First-principles data

Al(CH3)Br(a) → AlBr(a) + CH3(a) at the Al-terminated Al3Ti(110) surface / optB88-vdW//rev-vdW-DF2 (remark: this method puts whole depositions too far uphill) / reaction energy with each species adsorbed separately 0.49 eV
bixbyite indium sesquioxide, nearest-neighbor Al_In–H_i pair, charge +1, on the In site with 6 O at 2.18 Å, atom: Al with 6 O at 1.90 to 2.05 Å, part of the defect / PBEsol ΔSCF on r2SCAN geometries (remark: such values missed their lab check, which had only other elements) / Al 2p BE shift referenced to the aluminum-on-indium defect with charge 0 0.41 eV
amorphous InGaZnO4 of low density (4.75 g/cm³), Ga atom (neighbours O at 1.88, 1.92, 2.00 and 2.01 Å; H at 1.68 Å; nearest metal Zn at 2.77 Å; 1.68 Å from the defect) at interstitial H (charge -1; as H on metal; nearest metals Ga at 1.7 Å, Zn at 1.8 Å, Ga at 3.1 Å, In at 3.4 Å and In at 3.5 Å) / r2SCAN meta-GGA (remark: such values missed their lab check; a learned potential made the glass; usually not the lowest form at this charge) / C_Q(⁷¹Ga) 15.8 MHz / quadrupolar asymmetry parameter ηQ 0.20
NH3 adsorbed on OH-terminated amorphous Al2O3 (7.2 OH nm⁻²), non-dissociative adsorption, θ = 0.90 nm⁻² / r2SCAN+rVV10 (remark: one small patch, and a learned potential made the glass; the surface is metastable, as it has a lower form) / length of the shortest adsorbate-to-surface N-Al bond 2.04 angstrom / largest N-H bond length change upon adsorption 0.003 angstrom
monoclinic (P21/c) ZrO2 with Sr on 6.25% of the cation sites and compensating vacancies on 3.12% of the O sites, with the dopants filling adjacent cation planes in turn, normal to the polar phase's c axis, stress-free, Zr30Sr2O62 cell / HSE06 on r2SCAN+rVV10 geometries (remark: not checked against measurements) / calculated energy gap (counting any defect levels) 5.25 eV
a free-standing (011) film of 8 cation layers cut from monoclinic (P21/c) HfO2, with 3 × (O added as a peroxide) on each face per 37 Å² cell / r2SCAN+rVV10 (remark: the same calculation in HSE06 missed its lab check; the k-mesh can miss a band edge) / ionization energy (IE) from the bulk VBM to the higher of the two faces' vacuum levels 8.97 eV / E_vac − E_VBM(bulk) on the side with the lower vacuum level 7.74 eV
the reaction AlH(N(CH3)2)2* → Al(N(CH3)2)2* + H* on Al/Rh-terminated RhAl(110) / rev-vdW-DF2 (remark: this method puts whole depositions too far uphill) / reaction energy with each species adsorbed separately 0.09 eV
Σ5 (310)[001] symmetric tilt grain boundary in rutile SnO2 / HSE06 hybrid DFT (remark: from thin grains and few k-points, so it can be tenths of an eV off) / calculated gap energy Eg 2.81 eV / highest occupied eigenvalue relative to the bulk VBM 0.01 eV / lowest empty level relative to the bottom of the bulk conduction band -0.10 eV
amorphous WO3 with 4.1 OH per nm² (a model of tungsten's native oxide), reaction O-H* + MoO2Cl2 → O-MoO2Cl* + HCl at a full inhibitor layer of ethanol (bound by EtOH + OH* → C2H5O* + H2O; 3.4 per nm²), 1.46 nm² cell, gas at 10 Pa / transition-state theory on optB88-vdW//r2SCAN+rVV10 (remark: not checked against measurements; one patch of a glass that a learned potential made; with estimated vibrations) / Arrhenius activation energy referenced to the adsorbed state at 400 °C 1.05 eV / log10 of the rate constant from the adsorbed state in s⁻¹ at 400 °C 5.4 / log10 of the reverse rate constant in s⁻¹ at 400 °C 10.4 / log10 of the reactive uptake coefficient at 400 °C -5.9
wurtzite AlN [P63mc], vacancy of Al next to a vacancy of N, charge -1, spin 1/2, about Cs symmetry, nucleus: N with 4 Al at 1.84 to 1.93 Å, 3.13 Å from the atom with the most spin, mean of 2 alike / HSE06 hybrid DFT / a_iso(¹⁴N) 6.16 MHz / nitrogen-14 anisotropic hyperfine parameter (A∥ − a)/2 1.55 MHz / e²Qq/h (¹⁴N) 0.45 MHz / electric field gradient asymmetry parameter 0.43 / Voronoi spin population of the atom 0.030 electrons / s-orbital spin population in the atom's PAW sphere 0.002 electrons
OH-terminated amorphous SiO2 (4.1 OH nm⁻²), tricarbonyl(trimethylenemethane)ruthenium adsorbed, in-plane cell area 1.45 nm², pressure of the gas 10 Pa / transition-state theory on HSE06-D3(BJ)//r2SCAN+rVV10 (remark: not checked against measurements; one patch of a glass that a learned potential made; the reference surface relaxed to a lower form; the slab has a lower form) / log10 θ_mol,eq (fractional, non-reactive) at 250 °C -5.6
B_Mo in MoSi2(110) (tetragonal, Mo/Si termination, site depth 2.3 Å), relaxed B position: off-site / r2SCAN+rVV10 on rescaled rev-vdW-DF2 geometries (remark: the same calculation in rev-vdW-DF2 missed its lab check on pure metals; metastable, as the impurity lies lower away from the site) / substitution energy of B for Mo (B referenced to gas-phase BH3 minus 3/2 H2, Mo to solid Mo) 3.79 eV
ruthenium aluminide (RuAl) [Pm-3m], (110) surface, 16.9 Å slab model cleaved across an interlayer gap of 2.11 Å, relaxed with (1×1) periodicity, each face ending in Ru and Al, Ru atom 2.11 Å deeper than the atom nearest the vacuum / r2SCAN meta-GGA (remark: r2SCAN probably overstates the clean faces' magnetism) / outward displacement from the ideal bulk position -0.01 angstrom / in-plane displacement from the bulk position 0.00 angstrom / net Bader charge -1.98 e / minimum Ru-Al distance 2.565 angstrom / local magnetic moment 0.10 μ_B
Ag-doped Σ9 (221)[1-10] symmetric tilt grain boundary of fcc Cu, one impurity atom per 0.77 nm² / r2SCAN meta-GGA (remark: not checked against measurements) / surface segregation energy from a substitutional site in bulk Cu, solute left at its as-cleaved site (negative if bound) -0.55 eV
N_i in a supercell of m-HfO2(001) between Ti3AlC(001) electrode slabs, electrode outer plane, interface 1, 7.5×10¹³/cm² / r2SCAN meta-GGA (remark: one site in one model; not checked against measurements) / E_f at the electrode's EF (N2 molecule reference) -2.76 eV
Ga2O3 in the amorphous state, Ga atom (bonded to 4 O at 1.82 to 1.87 Å) (the highest in coupling of 3 such), defect-free, melt-quenched sample 2 / r2SCAN meta-GGA (remark: such values missed their lab check; a learned potential made the glass) / C_Q(⁷¹Ga) 18.5 MHz / quadrupolar asymmetry parameter ηQ 0.44